Computed values

hexagonal Ga3RhSi2Y3 (P-62m) by r2SCAN -> mean Bader basin volume (Y) 15.4 Å³, mean Bader basin volume (Rh) 22.0 Å³, mean Bader basin volume (Ga) 17.7 Å³, mean Bader basin volume (Si) 25.1 Å³
cubic F6FeLiRb2 (Fm-3m) by r²SCAN+U -> mean Bader basin volume (Rb) 21.6 Å³, mean Bader basin volume (Li) 3.4 Å³, mean Bader basin volume (Fe) 7.2 Å³, mean Bader basin volume (F) 14.0 Å³
cubic FeMgPtRh (F-43m) by r2SCAN -> mean Bader basin volume (Mg) 4.8 Å³, mean Bader basin volume (Fe) 10.7 Å³, mean Bader basin volume (Rh) 19.1 Å³, mean Bader basin volume (Pt) 22.6 Å³
monoclinic C4H18B10N2 (C2/c) by r²SCAN+rVV10 -> mean Bader basin volume (C) 9.9 Å³, mean Bader basin volume (H) 8.4 Å³, mean Bader basin volume (B) 6.0 Å³, mean Bader basin volume (N) 16.7 Å³
orthorhombic Mn2Pd3Pt (Cmmm) by r2SCAN -> mean Bader basin volume (Mn) 11.1 Å³, mean Bader basin volume (Pd) 16.3 Å³, mean Bader basin volume (Pt) 18.2 Å³
monoclinic KSSbSe (C2) by r²SCAN+rVV10 -> mean Bader basin volume (K) 21.5 Å³, mean Bader basin volume (Sb) 28.3 Å³, mean Bader basin volume (Se) 37.5 Å³, mean Bader basin volume (S) 34.8 Å³
Pd4Cu5Sb (P-1) by r2SCAN -> mean Bader basin volume (Pd) 15.9 Å³, mean Bader basin volume (Cu) 11.7 Å³, mean Bader basin volume (Sb) 16.7 Å³
orthorhombic Cu3MgSc4 (Pmmm) by r2SCAN -> mean Bader basin volume (Sc) 12.9 Å³, mean Bader basin volume (Mg) 9.4 Å³, mean Bader basin volume (Cu) 26.7 Å³
cubic Pt3S2Sb2 (I213) by r2SCAN -> mean Bader basin volume (Pt) 20.3 Å³, mean Bader basin volume (Sb) 21.6 Å³, mean Bader basin volume (S) 20.0 Å³
rhombohedral GaSeSi (R-3m) by r²SCAN+rVV10 -> mean Bader basin volume (Ga) 16.4 Å³, mean Bader basin volume (Si) 20.6 Å³, mean Bader basin volume (Se) 32.4 Å³
monoclinic Ge2RhSr2 (C2/m) by r2SCAN -> mean Bader basin volume (Sr) 20.6 Å³, mean Bader basin volume (Rh) 24.4 Å³, mean Bader basin volume (Ge) 29.3 Å³
trigonal Al2CaYZn2 (P-3m1) by r2SCAN -> mean Bader basin volume (Ca) 15.2 Å³, mean Bader basin volume (Y) 16.2 Å³, mean Bader basin volume (Zn) 26.6 Å³, mean Bader basin volume (Al) 22.2 Å³
orthorhombic O4Ra2U (Pbam) by r²SCAN+U -> mean Bader basin volume (Ra) 27.7 Å³, mean Bader basin volume (U) 18.2 Å³, mean Bader basin volume (O) 16.3 Å³
orthorhombic Ge4Pt5Sr2 (Fmmm) by r2SCAN -> mean Bader basin volume (Sr) 18.8 Å³, mean Bader basin volume (Pt) 23.3 Å³, mean Bader basin volume (Ge) 16.7 Å³
V3O4F2 (C2/m) by r²SCAN+U -> mean Bader basin volume (V) 7.7 Å³, mean Bader basin volume (O) 12.5 Å³, mean Bader basin volume (F) 11.7 Å³
tetragonal Bi2Sr3 (I-42d) by r²SCAN+rVV10 -> mean Bader basin volume (Sr) 23.8 Å³, mean Bader basin volume (Bi) 62.4 Å³
monoclinic CuMg5O6 (C2/m) by r2SCAN -> mean Bader basin volume (Cu) 9.0 Å³, mean Bader basin volume (Mg) 4.5 Å³, mean Bader basin volume (O) 13.5 Å³
triclinic C14H13ClO4 (P-1) by r²SCAN+rVV10 -> mean Bader basin volume (C) 9.1 Å³, mean Bader basin volume (H) 6.3 Å³, mean Bader basin volume (O) 16.1 Å³, mean Bader basin volume (Cl) 28.7 Å³
triclinic Ag13Sb2 (P-1) by r2SCAN -> mean Bader basin volume (Ag) 17.8 Å³, mean Bader basin volume (Sb) 22.6 Å³
C4H9CaCl2N3O11 (P-1) by r²SCAN+rVV10 -> mean Bader basin volume (Ca) 11.8 Å³, mean Bader basin volume (C) 8.0 Å³, mean Bader basin volume (O) 16.1 Å³, mean Bader basin volume (N) 15.3 Å³, mean Bader basin volume (H) 3.0 Å³, mean Bader basin volume (Cl) 5.4 Å³
InSn3Se4 (P4/mmm) by r²SCAN+rVV10 -> mean Bader basin volume (In) 21.9 Å³, mean Bader basin volume (Sn) 23.2 Å³, mean Bader basin volume (Se) 29.8 Å³
Y6InAs2Te3 (C2/m) by r²SCAN+rVV10 -> mean Bader basin volume (Y) 16.8 Å³, mean Bader basin volume (In) 39.8 Å³, mean Bader basin volume (As) 34.8 Å³, mean Bader basin volume (Te) 40.6 Å³
La3Os (Pnma) by r2SCAN -> mean Bader basin volume (La) 30.4 Å³, mean Bader basin volume (Os) 34.2 Å³
La5Ge2Sb (I4/mcm) by r2SCAN -> mean Bader basin volume (La) 27.8 Å³, mean Bader basin volume (Ge) 32.9 Å³, mean Bader basin volume (Sb) 44.9 Å³
Pu2ZnSi3 (Fmmm) by r2SCAN -> mean Bader basin volume (Pu) 21.4 Å³, mean Bader basin volume (Zn) 16.4 Å³, mean Bader basin volume (Si) 19.4 Å³
TiIr2Be (Fm-3m) by r2SCAN -> mean Bader basin volume (Ti) 7.9 Å³, mean Bader basin volume (Ir) 20.9 Å³, mean Bader basin volume (Be) 2.2 Å³
monoclinic Ba2In2Pd (C2/m) by r2SCAN -> mean Bader basin volume (Ba) 31.6 Å³, mean Bader basin volume (Pd) 29.1 Å³, mean Bader basin volume (In) 37.0 Å³
tetragonal B2EuN2Rh2Y (P4mm) by r2SCAN -> mean Bader basin volume (Eu) 16.3 Å³, mean Bader basin volume (Y) 14.0 Å³, mean Bader basin volume (Rh) 16.1 Å³, mean Bader basin volume (B) 5.4 Å³, mean Bader basin volume (N) 15.6 Å³
tetragonal BaGe2Mg2 (P4/nmm) by r2SCAN -> mean Bader basin volume (Ba) 28.2 Å³, mean Bader basin volume (Mg) 7.5 Å³, mean Bader basin volume (Ge) 40.3 Å³
SrCu2S2 (Fddd) by r2SCAN -> mean Bader basin volume (Sr) 18.9 Å³, mean Bader basin volume (Cu) 13.5 Å³, mean Bader basin volume (S) 24.4 Å³
triclinic C18H24K2O8S2 (P-1) by r²SCAN+rVV10 -> mean Bader basin volume (K) 19.4 Å³, mean Bader basin volume (H) 5.9 Å³, mean Bader basin volume (C) 9.9 Å³, mean Bader basin volume (O) 18.2 Å³, mean Bader basin volume (S) 5.1 Å³
rhombohedral BaRhSrZn (R3m) by r²SCAN+rVV10 -> mean Bader basin volume (Ba) 40.5 Å³, mean Bader basin volume (Sr) 40.2 Å³, mean Bader basin volume (Rh) 32.9 Å³, mean Bader basin volume (Zn) 21.9 Å³